Simulation summary

When the band of the rock of CH3 bonded to C (mixed with the C-O stretch of O bonded to C and Hf; the 2nd highest in wavenumber of 5 such; 2 modes per cell) at the reacting site after the step O-H* + Hf(OiPr)4 → O-Hf(OiPr)3* + iPrOH on hydroxylated α-cristobalite SiO2(101) (single silanols, 4.9 OH/nm²) (computational cell 1.6 nm² in area) is calculated with rev-vdW-DF2 (remark: not checked against measurements; the product may have lower forms), the out-of-plane IR intensity per cell is 5.7 km/mol. We ran DFT-PBEsol on the band of the rock of GeH3 bonded to Ge (mixed with the motion of the slab's own bonds; one mode per cell) at the reacting site after the step Ge2H6(g) → Ge2H5* + H* (at two bonded surface atoms (bare Si and bare Si)) on Si(110) surface with all other sites capped by H (computational cell 1.3 nm² in area) (remark: not checked against measurements; the product may have lower forms; rough, from few k-points) and found that its infrared band strength per cell, summed over the two in-plane axes is 2.3 km/mol.